First-principles data

transition-state theory on rev-vdW-DF2//r2SCAN+rVV10 predicts that tetraisopropoxohafnium adsorbed on a full inhibitor layer of acetic acid (bound by AcOH + OH* → C2H3O2* + H2O; 3.4 per nm²), less one molecule per cell, on a-SiO2 slab with 4.1 surface OH per nm² (10 Pa gas pressure, 1.45 nm² cell) (remark: not checked against measurements; one patch of a glass that a learned potential made; the slab has a lower form; with estimated vibrations) has a log10 of the equilibrium fractional coverage by the intact molecule at 250 °C, ignoring reactions of -3.9.